Simulation summary

HISS gives a Ga dangling bond (backed by three N) with added NH2 near the interface of SiO2 on the polar faces of Al0.25Ga0.75N (0.6 Å into the Al0.25Ga0.75N from interface 1, the metal face, (0001), of Al0.25Ga0.75N against SiO2) (remark: one site in one model; the site was built around H, so may be tight; a lower structure may be missing; the passivant also bonds to other atoms; its depth differs with its charge; not checked against measurements) a binding energy of NH2 at the defect relative to a free NH2 radical (positive if bound), same charge 0 before and after of 4.07 eV, a binding energy relative to the gas-phase NH2 radical (positive when bound), Fermi energy at the VBM of Al0.25Ga0.75N of 2.49 eV, a passivation energy relative to a free NH2 radical (positive for binding), mid-gap Fermi level in Al0.25Ga0.75N of 2.80 eV and a ΔE_b (positive if bound) relative to a free NH2 radical for E_F = E_CBM(Al0.25Ga0.75N) of 3.72 eV.